Within DFT-r2SCAN, ThLi$_{8}$Se$_{6}$ [#148] is found to have a B/G of 1.64, a longitudinal acoustic velocity of 4.05 km s⁻¹, a speed of sound (transverse waves) of 2.35 km s⁻¹, a Debye-averaged speed of sound of 2.61 km s⁻¹, a Debye characteristic temperature of 284 K and a κ$_{min}$ of 0.65 W m-1 K-1.
Ga$_{2}$SrS$_{4}$ [#70] was studied in DFT-r2SCAN, where its B/G equals 1.69, its longitudinal acoustic velocity equals 4.64 km s⁻¹, its speed of sound (transverse waves) equals 2.67 km s⁻¹, its Debye-averaged speed of sound equals 2.96 km s⁻¹, its Debye characteristic temperature equals 307 K and its κ$_{min}$ equals 0.67 W m-1 K-1.
Ti2Ni3Pt4 [C2/m] was studied in DFT-r2SCAN (remark: metallic, and in good metals electrons carry most of the heat), where its B/G equals 2.47, its longitudinal acoustic velocity equals 4.99 km s⁻¹, its speed of sound (transverse waves) equals 2.56 km s⁻¹, its Debye-averaged speed of sound equals 2.87 km s⁻¹, its Debye characteristic temperature equals 357 K and its κ$_{min}$ equals 0.98 W m-1 K-1.
Sm2ThS5 [Pnma] was studied in DFT-r2SCAN, where its B/G equals 1.89, its longitudinal acoustic velocity equals 4.59 km s⁻¹, its speed of sound (transverse waves) equals 2.56 km s⁻¹, its Debye-averaged speed of sound equals 2.85 km s⁻¹, its Debye characteristic temperature equals 298 K and its κ$_{min}$ equals 0.67 W m-1 K-1.
Within DFT-r2SCAN, ZnGdSbO [#129] is found to have a B/G of 2.33, a longitudinal acoustic velocity of 3.87 km s⁻¹, a speed of sound (transverse waves) of 2.02 km s⁻¹, a Debye-averaged speed of sound of 2.26 km s⁻¹, a Debye characteristic temperature of 249 K and a κ$_{min}$ of 0.60 W m-1 K-1.
Zn$_{5}$Pd$_{6}$Ti [#10] was studied in DFT-r2SCAN (remark: metallic, and in good metals electrons carry most of the heat), where its B/G equals 2.78, its longitudinal acoustic velocity equals 4.94 km s⁻¹, its speed of sound (transverse waves) equals 2.43 km s⁻¹, its Debye-averaged speed of sound equals 2.73 km s⁻¹, its Debye characteristic temperature equals 336 K and its κ$_{min}$ equals 0.93 W m-1 K-1.
Within DFT-r2SCAN, HfCoPt2 [P4/mmm] (remark: metallic, and in good metals electrons carry most of the heat) is found to have a B/G of 1.90, a longitudinal acoustic velocity of 4.64 km s⁻¹, a speed of sound (transverse waves) of 2.58 km s⁻¹, a Debye-averaged speed of sound of 2.87 km s⁻¹, a Debye characteristic temperature of 346 K and a κ$_{min}$ of 0.89 W m-1 K-1.
Within DFT-r2SCAN, AlAg$_{4}$Mg$_{5}$ [#123] (remark: metallic, and in good metals electrons carry most of the heat) is found to have a B/G of 2.58, a longitudinal acoustic velocity of 4.39 km s⁻¹, a speed of sound (transverse waves) of 2.22 km s⁻¹, a Debye-averaged speed of sound of 2.49 km s⁻¹, a Debye characteristic temperature of 282 K and a κ$_{min}$ of 0.71 W m-1 K-1.
Within DFT-r2SCAN, Hf$_{2}$Lu$_{2}$O$_{7}$ [#12] is found to have a B/G of 4.03, a longitudinal acoustic velocity of 4.47 km s⁻¹, a speed of sound (transverse waves) of 1.93 km s⁻¹, a Debye-averaged speed of sound of 2.18 km s⁻¹, a Debye characteristic temperature of 260 K and a κ$_{min}$ of 0.74 W m-1 K-1.
Within r2SCAN+rVV10, SnLa$_{6}$As$_{2}$Te$_{3}$ [#12] (remark: metallic, and in good metals electrons carry most of the heat) is found to have a B/G of 1.79, a longitudinal acoustic velocity of 4.12 km s⁻¹, a speed of sound (transverse waves) of 2.33 km s⁻¹, a Debye-averaged speed of sound of 2.59 km s⁻¹, a Debye characteristic temperature of 241 K and a κ$_{min}$ of 0.48 W m-1 K-1.
HfScSi$_{4}$ [#38] was studied in DFT-r2SCAN (remark: metallic, and in good metals electrons carry most of the heat), where its B/G equals 1.22, its longitudinal acoustic velocity equals 6.42 km s⁻¹, its speed of sound (transverse waves) equals 4.02 km s⁻¹, its Debye-averaged speed of sound equals 4.43 km s⁻¹, its Debye characteristic temperature equals 518 K and its κ$_{min}$ equals 1.2 W m-1 K-1.
Within r2SCAN+U, Ti$_{8}$MgO$_{16}$ [#1] is found to have a B/G of 2.66, a longitudinal acoustic velocity of 7.89 km s⁻¹, a speed of sound (transverse waves) of 3.95 km s⁻¹, a Debye-averaged speed of sound of 4.43 km s⁻¹, a Debye characteristic temperature of 593 K and a κ$_{min}$ of 1.8 W m-1 K-1.
GaAl3N4 [Pm] was studied in DFT-r2SCAN, where its B/G equals 1.63, its longitudinal acoustic velocity equals 9.68 km s⁻¹, its speed of sound (transverse waves) equals 5.62 km s⁻¹, its Debye-averaged speed of sound equals 6.24 km s⁻¹, its Debye characteristic temperature equals 844 K and its κ$_{min}$ equals 2.4 W m-1 K-1.
Within DFT-r2SCAN, PdMg$_{3}$Ca [#65] (remark: metallic, and in good metals electrons carry most of the heat) is found to have a B/G of 1.91, a longitudinal acoustic velocity of 4.92 km s⁻¹, a speed of sound (transverse waves) of 2.73 km s⁻¹, a Debye-averaged speed of sound of 3.04 km s⁻¹, a Debye characteristic temperature of 317 K and a κ$_{min}$ of 0.71 W m-1 K-1.
Within DFT-r2SCAN, Al$_{5}$Ta$_{4}$ [#139] (remark: metallic, and in good metals electrons carry most of the heat) is found to have a B/G of 1.79, a longitudinal acoustic velocity of 5.34 km s⁻¹, a speed of sound (transverse waves) of 3.02 km s⁻¹, a Debye-averaged speed of sound of 3.36 km s⁻¹, a Debye characteristic temperature of 394 K and a κ$_{min}$ of 0.98 W m-1 K-1.
CrKP$_{2}$S$_{7}$ [#5] was studied in DFT-r2SCAN, where its B/G equals 1.77, its longitudinal acoustic velocity equals 3.96 km s⁻¹, its speed of sound (transverse waves) equals 2.25 km s⁻¹, its Debye-averaged speed of sound equals 2.50 km s⁻¹, its Debye characteristic temperature equals 258 K and its κ$_{min}$ equals 0.56 W m-1 K-1.
Rh$_{3}$V$_{2}$ [#71] was studied in DFT-r2SCAN (remark: metallic, and in good metals electrons carry most of the heat), where its B/G equals 2.64, its longitudinal acoustic velocity equals 6.15 km s⁻¹, its speed of sound (transverse waves) equals 3.08 km s⁻¹, its Debye-averaged speed of sound equals 3.46 km s⁻¹, its Debye characteristic temperature equals 432 K and its κ$_{min}$ equals 1.2 W m-1 K-1.
Within DFT-r2SCAN, Rb$_{2}$O$_{2}$ [#71] is found to have a B/G of 2.70, a longitudinal acoustic velocity of 3.41 km s⁻¹, a speed of sound (transverse waves) of 1.70 km s⁻¹, a Debye-averaged speed of sound of 1.90 km s⁻¹, a Debye characteristic temperature of 202 K and a κ$_{min}$ of 0.48 W m-1 K-1.
Sc3Co2Ga4 [C2/m] was studied in DFT-r2SCAN (remark: metallic, and in good metals electrons carry most of the heat), where its B/G equals 1.74, its longitudinal acoustic velocity equals 5.30 km s⁻¹, its speed of sound (transverse waves) equals 3.02 km s⁻¹, its Debye-averaged speed of sound equals 3.36 km s⁻¹, its Debye characteristic temperature equals 390 K and its κ$_{min}$ equals 0.96 W m-1 K-1.
Within r2SCAN+rVV10, C$_{14}$H$_{13}$AgF$_{6}$N$_{5}$P [#2] is found to have a B/G of 3.71, a longitudinal acoustic velocity of 3.40 km s⁻¹, a speed of sound (transverse waves) of 1.51 km s⁻¹, a Debye-averaged speed of sound of 1.71 km s⁻¹, a Debye characteristic temperature of 234 K and a κ$_{min}$ of 0.76 W m-1 K-1.
Within DFT-r2SCAN, AgMg$_{3}$Sc$_{4}$ [#123] (remark: metallic, and in good metals electrons carry most of the heat) is found to have a B/G of 1.88, a longitudinal acoustic velocity of 5.45 km s⁻¹, a speed of sound (transverse waves) of 3.04 km s⁻¹, a Debye-averaged speed of sound of 3.38 km s⁻¹, a Debye characteristic temperature of 358 K and a κ$_{min}$ of 0.81 W m-1 K-1.
SnIrNb$_{6}$ [#200] was studied in DFT-r2SCAN (remark: metallic, and in good metals electrons carry most of the heat), where its B/G equals 2.31, its longitudinal acoustic velocity equals 5.54 km s⁻¹, its speed of sound (transverse waves) equals 2.91 km s⁻¹, its Debye-averaged speed of sound equals 3.25 km s⁻¹, its Debye characteristic temperature equals 371 K and its κ$_{min}$ equals 0.93 W m-1 K-1.
Within DFT-r2SCAN, IrRhNi [#12] (remark: metallic, and in good metals electrons carry most of the heat) is found to have a B/G of 2.02, a longitudinal acoustic velocity of 5.40 km s⁻¹, a speed of sound (transverse waves) of 2.95 km s⁻¹, a Debye-averaged speed of sound of 3.29 km s⁻¹, a Debye characteristic temperature of 417 K and a κ$_{min}$ of 1.1 W m-1 K-1.
Pt$_{2}$Pd$_{2}$P [#37] was studied in DFT-r2SCAN (remark: metallic, and in good metals electrons carry most of the heat), where its B/G equals 5.55, its longitudinal acoustic velocity equals 4.11 km s⁻¹, its speed of sound (transverse waves) equals 1.57 km s⁻¹, its Debye-averaged speed of sound equals 1.78 km s⁻¹, its Debye characteristic temperature equals 216 K and its κ$_{min}$ equals 0.67 W m-1 K-1.